When a neutral Zn vacancy (next to 2 Se and 2 Te) in Zn4Se3Te [Amm2] (32-atom cell, from the pure elements) is calculated with PET-OMat-S (machine-learned potential), the defect formation energy is 2.32 eV.

We ran TM on a neutral Ca monovacancy (V_Ca) (6-fold site) in Ca2Rh3AgO8 [R3m] (supercell size: 56 atoms, reference: pure elements) (remark: doubtful: it includes the strain energy of another functional's geometry) and found that its defect formation energy is 6.90 eV.